| Formula | Symmetry | Case | Functional | Result |
|---|---|---|---|---|
| YLu | P-3m1 | 4 + 4 superlattice | r²SCAN-L | N(E) within ~0.4 eV of EF 1.630 states/eV per atom |
| HfTiWAl2Ga | Cm | 1 + 1 superlattice | DFT-PBEsol | N(E) within ~0.4 eV of EF 0.663 states/eV per atom; VRH shear modulus G 93.49 GPa; Hill Young's modulus EH 232.4 GPa; frequency of the highest optical mode at Γ in the computed cell 489.9 cm^-1; VRH Poisson's ratio 0.243; longitudinal wave velocity of the polycrystalline aggregate 5.534 km/s |